Compound	Space group	System	Method	Result
Be2Cd2STe3	No. 25	-	PBE0	calculated band gap 2.5 eV
NiSe5SF2	P1	-	r2SCAN+rVV10	calculated band gap 0.7 eV
Al9Ga15PS11Se12	No. 157	-	M06-SX	calculated largest gap near E_F 0.784 eV; calculated energy of the lowest unoccupied state relative to the highest occupied state 0.152 eV; maximum site-projected spin moment 0.181 μ_B
FInSe	No. 12	free-standing 2D crystal, 2 layers	HSEsol	IP 6.7 eV
CuOPTh	No. 129	(100) surface plane, 5.8 Å film	BEEF-vdW	near-Fermi-level density of states (DOS, window half-width ≈ 0.2 eV) 0.257 states/eV per atom
O9Sr2Ta5	No. 123	-	r2SCAN meta-GGA	near-Fermi-level density of states (DOS, window half-width ≈ 0.4 eV) 0.157 states/eV per atom
Al3Co3GaIr	No. 47	-	r2SCAN meta-GGA	D_calc 9.004 g/cm3; mean NN distance 2.463 angstrom; a-axis lattice constant 2.926 angstrom; b lattice parameter 4.055 angstrom; c-axis length 8.078 angstrom; mean interatomic distance between aluminum and its 8 nearest neighbouring atoms 2.502 angstrom
Ca3AgGa3Sn2	P-62m	(10-10) surface, 6.3 Å film	r2SCAN meta-GGA	mean NN distance 2.867 angstrom; separation of the film's two opposite outermost atomic planes 5.150 angstrom; shortest interatomic distance d_min 2.705 angstrom